* Rb2Ga2Br5Cl (P1): PBEsol electron band mass 0.73 m₀
* Mg₄NbBiN₆ (No. 8): LAK electron band mass 0.57 m₀
* BaP₂O₆ (No. 162): HSE06 electron band mass 0.62 m₀
* GeZrSnO₆ (No. 8): r2SCAN electron band mass 0.44 m₀
* InAl4As3Sb2 (Imm2): TASK electron band mass 0.22 m₀
* MgLa₂HfO₆ (No. 146): PBEsol electron band mass 2.48 m₀
* Sn₂SiC₃ (No. 44): r2SCAN (remark: doubtful) electron band mass 0.30 m₀
* B3PAsSb (Cm): LDA electron band mass 0.30 m₀
* La2SrSnO6 (R-3): r2SCAN electron band mass 0.52 m₀
* beta-SrCN2 (R-3m), at 8 GPa: rev-vdW-DF2 electron band mass 0.57 m₀
* MgLu₂HfO₆ (No. 148): PBEsol electron band mass 0.44 m₀
* InBN₂ (No. 115): MS2 electron band mass 0.16 m₀